Formula & Symmetry & System & Method & Remark & Result \\
\hline
single H2O inserted into amorphous In-Ga-Zn oxide (1:3:2 cation ratio) as an intact molecule or an OH pair & - & charge 0, as two hydroxyls, with O bonded to Ga at 1.81 Å, Zn at 1.97 Å, and O bonded to Ga at 1.91 Å, Ga at 2.05 Å, Zn at 2.24 Å & DFT-r2SCAN & a learned potential made the glass & harmonic frequency of the defect's highest localized mode with the host clamped 3025 1/cm; mean q_Bader of that O -1.33 e \\
B-O bond breaking by aqueous HF etchant in a B(OH)F-OSi(OH)₃ cluster model of BSG (borosilicate glass) & - & associative pathway, 3 additional explicit waters, etchant concentration 1 mol/L & r2SCAN-D4/SMD//B3LYP-D4 & this method missed its lab check; in ωB97M-V/SMD it lies below a neighboring minimum, so is no barrier from that side & relative Gibbs energy of TS2 (hydrogen transfer, 25 °C, separated reactants as zero) -1.5 kJ mol⁻¹ \\
threefold-coordinated N with a dangling bond (bonded to three Ga) near the HfO₂/GaN(0001) interface & - & 1.1 Å into the GaN from interface 2, the N face, (000-1), of GaN against HfO2, total charge 0, reaction: N• + H2 → N-H + H & DFT-HSE06 & one path at one site in one model; the released atom ends up bonded, not free; may include a change elsewhere in the stack; not checked against measurements & ΔETS vs. DB⁰ + H₂(g) 0.79 eV; energy change from the isolated neutral dangling bond and gaseous H₂ to the final state -0.59 eV; E(separated products) − E(separated reactants) -0.07 eV \\
clean Cu(111) single-crystal surface & - & ordered monolayer of the phosphonic acid C6H6F9O3P (R-PO(OH)2 → RPO3H* + ½ H2, R = 1H,1H,2H,2H-perfluorohexyl) & BEEF-vdW on rev-vdW-DF2 geometries & not checked against measurements; a small difference, which magnifies errors & reaction energy ΔEr per molecule inserted into the monolayer (from 2.60 to 3.04 molecules/nm², negative if downhill) -3.1 eV; reaction energy ΔEr per molecule inserted into the monolayer (from 3.04 to 3.64 molecules/nm², negative if downhill) -1.1 eV \\
a-InGaZnO (In:Ga:Zn = 4:1:1) with one O atom replaced by Cl & - & Fermi level at Ec, μ referenced to ½E[Cl₂] and ½E[O₂] & DFT-HSE06 & a learned potential made the glass; not checked against measurements; some sites trap no further electrons & formation energy spread (1σ) over sites at charge +1 0.44 eV \\
Si3H8 adsorbed on Ru/Si-terminated CsCl-type RuSi(110) precovered with 1.2 dmbd per nm² & - & 1.7 nm² cell, dmbd: 2,3-dimethylbutadiene & RPBE//rev-vdW-DF2 & the same calculation in rev-vdW-DF2 missed its lab check on clean surfaces; an adsorbate has partly split; it may split as it lands; the clean surface's cell may differ in width & shift in adsorption energy vs. the clean surface (positive if weaker) 0.32 eV \\
LiAl & Fd-3m & interstitial N & r2SCAN + defect scattering theory & not checked against measurements; another form has nearly the same energy & residual resistivity per atomic percent in the dilute limit 90.5 μΩ cm per at.% \\
single Mg adatom on bare α-quartz SiO2(0001), closed by siloxane bridges & - & - & rev-vdW-DF2 & the same calculation in r2SCAN+rVV10 missed its lab check on barriers & adatom migration barrier for hopping in the most favorable direction 0.014 eV \\
non-crystalline InGaZnO₄ formed by cooling at 3 kelvin per picosecond & - & O atom (bonded to 1 In and 2 Ga; 2.37 Å from the defect) at an O vacancy holding one H (charge -1; as H on metal; the missing O was bonded to 2 In, 1 Ga and 1 Zn; nearest metals Zn at 1.7 Å, Ga at 1.7 Å, In at 2.0 Å, In at 2.3 Å and Zn at 3.2 Å) & DFT-r2SCAN & such values missed their lab check; a learned potential made the glass; it may ionize in a larger cell; metals trap two of the electrons, and in HSE06 such forms are almost never as stable as charge +1 & C_Q (e²qQ/h) of ¹⁷O 3.71 MHz; quadrupolar asymmetry parameter ηQ 0.82 \\
monoclinic zirconia & P2₁/c & substitutional Mg on the Zr site paired with interstitial H, energetically preferred configuration in each charge state & DD-r2SCAN & not checked against measurements & defect relaxation volume in charge state -1 at EF = E_VBM 1.7 Å^3; trace of the relaxation volume tensor for q = -1, EF at the CBM 1.4 Å^3; dΔE_f/dε for (001) in-plane biaxial strain (positive in tension), q = -1, εF = 0 at the VBM -20 meV/%; strain coefficient of the formation energy for uniaxial stress along [100], tension positive, charge state q = -1, EF = VBM -63 meV/% \\
single gas-phase pair of neutral Cu and Rb atoms & - & head-on approach along the lowest potential curve found, at the stated c.m. energy & scalar-relativistic Hartree-Fock & not checked against measurements & closest-approach distance at 1000 eV 0.594 angstrom; closest-approach distance at 3000 eV 0.4132 angstrom \\
clean (0001) facet of Ru & - & reaction EtOH → C2H5O* + H* (by C-H scission; EtOH = ethanol), 1.01 nm² of surface per supercell & rev-vdW-DF2//r2SCAN+rVV10 & r2SCAN+rVV10 missed its lab check on barriers & activation barrier from the adsorbed state 0.59 eV; ETS relative to the separated reactants -0.23 eV \\
Cu atom inserted into amorphous CaMgSi₂O₆ & - & energetically preferred site of each cell, arithmetic mean over cells & r2SCAN+rVV10 on r2SCAN geometries & not checked against measurements; a learned potential made the glass & (2+/1+) defect level above the top of the valence band 1.07 eV; (1+/1-) defect level above the top of the valence band 3.58 eV \\
P substitution for Mo at the (103)[010] symmetric tilt GB in C11b-type MoSi₂ & - & most compressed Mo substitutional site, solute coverage 1/0.99 nm⁻² & DFT-r2SCAN & not checked against measurements & impurity segregation energy with respect to a substitutional lattice site in bulk MoSi₂ (negative if bound) -0.87 eV \\
*W(C₂H₅)F₂ → *W(C₂H₅)F + *F over W(110) & - & - & RPBE//rev-vdW-DF2 & - & reaction barrier measured from the adsorbed reactant 0.28 eV \\
amorphous Ga₂O₃ (a-Ga₂O₃) & - & O atom (neighbours Ga at 1.94 Å (which has 5 O), Ga at 1.97 Å (4 O), Ga at 2.03 Å (6 O), Ga at 2.06 Å (5 O)), undefected host, quenched structure no. 2, broadening width 1 eV, energies corrected to reproduce the experimental peak in ZnO & r2SCAN with a full core hole & not checked against measurements; a learned potential made the glass & σ_peak (O K-edge absorption, 1st of 2 peaks) 1.51 Mb; σ_abs at O K-edge peak 2 of 2 0.78 Mb \\